Calculated properties

PBE gives Ni7Ge2Si2 in No. 156 a theoretical VBM–CBM gap of 0.00 eV.

GFN1-xTB (tight binding) gives SnBi2Te4 in I-4m2 (at 4 GPa) a volume of 28.9 A^3/atom.

PBE gives ErFeGe in No. 26 a volume of 18.1 A^3/atom.

r2SCAN predicts that Ge6S5Se in No. 10 has a volume of 20.0 A^3/atom.